Task: estimate the r2SCAN+SOC result for VCuO4 (space group Imma, No. 74) (remark: The undoped crystal's own electrons and holes change the coefficient by 10 μV/K or more up to 10¹⁹ per cm³ at 600 K and up to 10²⁰ at 900 K, and the second set's often at heavier doping and lower temperature too. Those values hang on the gap, and on giving electrons and holes the same relaxation time. r2SCAN usually makes a gap too narrow. HSE06 gives these bands a gap of 1.88 eV).
Answer: intrinsic thermopower at 300 K with a scattering rate proportional to the density of states 606 μV/K, intrinsic thermopower at 600 K with a scattering rate proportional to the density of states 282 μV/K and intrinsic thermopower at 900 K with a scattering rate proportional to the density of states 177 μV/K

Q: What does HSE06+SOC give for SnZnSbAs (space group R3m, No. 160)?
A: The intrinsic thermopower at 300 K with a scattering rate proportional to the density of states is 282 μV/K, the intrinsic thermopower at 600 K with a scattering rate proportional to the density of states is 67 μV/K and the intrinsic thermopower at 900 K with a scattering rate proportional to the density of states is -11 μV/K.

Q: What does HSE06+SOC give for Zn2In2S5 (space group P63mc)?
A: The intrinsic thermopower at 600 K with a scattering rate proportional to the density of states is -711 μV/K and the intrinsic thermopower at 900 K with a scattering rate proportional to the density of states is -472 μV/K.

Q: What does HSE06+SOC give for CoZrP (space group Pnma, No. 62)?
A: The intrinsic thermopower at 300 K with a scattering rate proportional to the density of states is -25 μV/K, the intrinsic thermopower at 600 K with a scattering rate proportional to the density of states is -46 μV/K and the intrinsic thermopower at 900 K with a scattering rate proportional to the density of states is -50 μV/K.

Task: estimate the HSE06+SOC result for chalcopyrite AgGaSe2 (space group I-42d).
Answer: intrinsic thermopower at 900 K with a scattering rate proportional to the density of states -787 μV/K

Q: What does r2SCAN+SOC give for laurite (RuS2) (remark: The undoped crystal's own electrons and holes change the coefficient by 10 μV/K or more up to 10¹⁸ per cm³ at 600 K and up to 10¹⁹ at 900 K, and the second set's often at heavier doping and lower temperature too. Those values, of which some even have their sign reversed, hang on the gap, and on giving electrons and holes the same relaxation time. r2SCAN usually makes a gap too narrow. HSE06 gives these bands a gap of 1.72 eV)?
A: The intrinsic thermopower at 600 K with a scattering rate proportional to the density of states is -671 μV/K and the intrinsic thermopower at 900 K with a scattering rate proportional to the density of states is -427 μV/K.

Task: estimate the r2SCAN+SOC result for AgCuCdSiSe4 (space group I-4) (remark: The undoped crystal's own electrons and holes change the coefficient by 10 μV/K or more up to 10¹⁸ per cm³ at 600 K and up to 10¹⁹ at 900 K, and the second set's often at heavier doping and lower temperature too. Those values, of which some even have their sign reversed, hang on the gap, and on giving electrons and holes the same relaxation time. r2SCAN usually makes a gap too narrow. HSE06 gives these bands a gap of 1.32 eV).
Answer: intrinsic thermopower at 600 K with a scattering rate proportional to the density of states -503 μV/K and intrinsic thermopower at 900 K with a scattering rate proportional to the density of states -313 μV/K

Task: estimate the HSE06+SOC result for spinel ZnY2S4.
Answer: intrinsic thermopower at 900 K with a scattering rate proportional to the density of states -898 μV/K

Task: estimate the r2SCAN+SOC result for VAg5O4F2 (space group Amm2, No. 38) (remark: The undoped crystal's own electrons and holes change the coefficient by 10 μV/K or more up to 10¹⁹ per cm³ at 900 K, and the second set's often at heavier doping and lower temperature too. Those values hang on the gap, and on giving electrons and holes the same relaxation time. r2SCAN usually makes a gap too narrow. HSE06 gives these bands a gap of 1.97 eV).
Answer: intrinsic thermopower at 600 K with a scattering rate proportional to the density of states -707 μV/K and intrinsic thermopower at 900 K with a scattering rate proportional to the density of states -516 μV/K

Task: estimate the r2SCAN+SOC result for HgCdO2 (space group C2/m) (remark: The undoped crystal's own electrons and holes change the coefficient by 10 μV/K or more up to 10¹⁸ per cm³ at 900 K, and the second set's often at heavier doping and lower temperature too. Those values hang on the gap, and on giving electrons and holes the same relaxation time. r2SCAN usually makes a gap too narrow. HSE06 gives these bands a gap of 1.97 eV).
Answer: intrinsic thermopower at 600 K with a scattering rate proportional to the density of states -824 μV/K and intrinsic thermopower at 900 K with a scattering rate proportional to the density of states -547 μV/K

Q: What does HSE06+SOC give for ScAgTe2 (space group P-3m1, No. 164)?
A: The intrinsic thermopower at 300 K with a scattering rate proportional to the density of states is 853 μV/K, the intrinsic thermopower at 600 K with a scattering rate proportional to the density of states is 434 μV/K and the intrinsic thermopower at 900 K with a scattering rate proportional to the density of states is 291 μV/K.

Task: estimate the HSE06+SOC result for Sr8CaP6 (space group R-3).
Answer: intrinsic thermopower at 600 K with a scattering rate proportional to the density of states -112 μV/K and intrinsic thermopower at 900 K with a scattering rate proportional to the density of states -131 μV/K